First-principles data

C10H6Tl2F4N4 (space group C2/m)
functional: rVV10
remark: doubtful
reciprocal of the direction-averaged inverse hole effective mass: 2.457 m_0

CH₃SiNO (space group Pnma)
functional: r²SCAN+D3(BJ)
reciprocal of the direction-averaged inverse hole effective mass: 2.614 m_0

KAgC2N2 (space group R-3m), -3% uniaxial strain along [1-100]
functional: PBEsol
remark: doubtful
reciprocal of the direction-averaged inverse hole effective mass: 2.512 m_0

InAl₂P₃ (space group C2/m), at 0.5 GPa
functional: TM
remark: doubtful
reciprocal of the direction-averaged inverse hole effective mass: 0.368 m_0

InSO₃H (space group P1̄)
functional: r2SCAN
remark: doubtful
reciprocal of the direction-averaged inverse hole effective mass: 1.843 m_0

GaAlB₂As₄ (space group Imm2)
functional: r2SCAN
reciprocal of the direction-averaged inverse hole effective mass: 0.219 m_0
ΔE relative to the Amm2 configuration: 30.22 meV/atom

indium sulfide (space group R3̄c), +0.75% uniaxial deformation along [0001]
functional: LDA
remark: doubtful: the gap is so narrow that the bands may be inverted
reciprocal of the direction-averaged inverse hole effective mass: 0.654 m_0

C₂₀H₂₄N₄O₁₀ (space group P1̄), at 1.5 GPa
functional: r²SCAN+rVV10
reciprocal of the direction-averaged inverse hole effective mass: 3.868 m_0

C23H6F10O2S2 (space group P-1), at 2 GPa
functional: rVV10
remark: doubtful
reciprocal of the direction-averaged inverse hole effective mass: 2.271 m_0

SrHfN₂O₈ (space group P3̄)
functional: HSE06
remark: doubtful
reciprocal of the direction-averaged inverse hole effective mass: 1.726 m_0

Zr4IrRh3As4 (space group P-43m)
functional: MN15-L
reciprocal of the direction-averaged inverse hole effective mass: 0.352 m_0

B3 beryllium telluride, biaxial ε∥ = +0.8%, (111) plane
functional: mBJ
reciprocal of the direction-averaged inverse hole effective mass: 0.342 m_0